Calculated properties

crystal & symmetry & theory & shear modulus G [GPa] & Young's modulus E [GPa] \\
\hline
Os$_{2}$Pa & Fd$\bar{3}$m, #227 & DFT (r2SCAN) & 12 & 34 \\
Au$_{3}$Bi$_{4}$La$_{3}$ & I$\bar{4}$3d, #220 & r2SCAN+rVV10 & 39 & 99 \\
FeSiV$_{6}$ & Pm$\bar{3}$, #200 & DFT (r2SCAN) & 102 & 261 \\
FeIr$_{5}$ & Cmmm, #65 & DFT (r2SCAN) & 192 & 482 \\
AlCoO$_{3}$ & R$\bar{3}$, #148 & DFT (r2SCAN) & 158 & 396 \\
AuInSn$_{2}$Te$_{8}$Zn$_{2}$ & C2/m, #12 & r2SCAN+rVV10 & 13 & 37 \\
As$_{4}$CdZn & P2$_{1}$/c, #14 & DFT (r2SCAN) & 27 & 70 \\
RhPd2Sn4 & R-3m & DFT (r2SCAN) & 37 & 100 \\
Y$_{3}$CH & C2/m, #12 & DFT (r2SCAN) & 31 & 80 \\
Li2Ge3B12 & P42/mmc & DFT (r2SCAN) & 110 & 264 \\
MgNi$_{3}$O$_{4}$ & P4/mmm, #123 & r2SCAN+U & 115 & 290 \\
CN$_{4}$Si$_{2}$ & P6$_{3}$/m, #176 & r2SCAN+rVV10 & 65 & 173 \\
Cd8SbAsP2I4 & P-4 & r2SCAN+rVV10 & 10 & 27 \\
AlKZn$_{12}$ & Fm$\bar{3}$c, #226 & DFT (r2SCAN) & 43 & 108 \\
Y4Rh3 & R-3m & DFT (PBEsol) & 35 & 93 \\
LaHfSi4C2N5 & Cmc21 & DFT (r2SCAN) & 138 & 340 \\
OSi$_{3}$Y & P$\bar{3}$m1, #164 & DFT (r2SCAN) & 64 & 158 \\
AuCu$_{3}$Fe$_{4}$O$_{8}$ & R$\bar{3}$m, #166 & r2SCAN+U & 54 & 145 \\
GaNbZn$_{2}$ & P4/mmm, #123 & DFT (r2SCAN) & 89 & 221 \\
InNi$_{4}$Pa$_{5}$ & P4/m, #83 & DFT (r2SCAN) & 48 & 127 \\
Y5Si3 & P63/mcm & r2SCAN+rVV10 & 58 & 139 \\
IrPt$_{2}$Te$_{4}$ & R$\bar{3}$m, #166 & r2SCAN+rVV10 & 27 & 72 \\
BaHgSnSr & Amm2, #38 & DFT (r2SCAN) & 12 & 31 \\
GaSbS4 & I-4 & r2SCAN+rVV10 & 13 & 33 \\